Simulation summary

| formula | symmetry | theory | ΔE_mix vs. P-3m1 Cs2CeBr6 and P-3m1 Cs2CeI6 [meV atom⁻¹] |
|---|---|---|---|
| Cs2CeIBr5 | Cm, #8 | HSE06 hybrid DFT | 3.157 |
| Cs2CeI3Br3 | P1, #1 | DFT (PBEsol) | 4.994 |
| Cs2CeI5Br | Cm | DFT (PBEsol) | 2.332 |